Computed values

* triclinic AlScGa4In2Se12 (P1, No. 1), -1.5% biaxial strain in the (010) plane: DFT-PBEsol lattice constant a 7.670 Å, lattice constant b 8.635 Å, lattice constant c 8.364 Å, density 5.431 g/cm³, mean distance to the nearest neighbour 2.492 Å, shortest distance from Ga to its first shell of neighbours 2.412 Å
* hexagonal Sr2CsAsI2 (P-6m2, No. 187): DFT-PBEsol elastic constant C13 12.48 GPa, elastic constant C33 47.89 GPa, elastic constant C44 14.53 GPa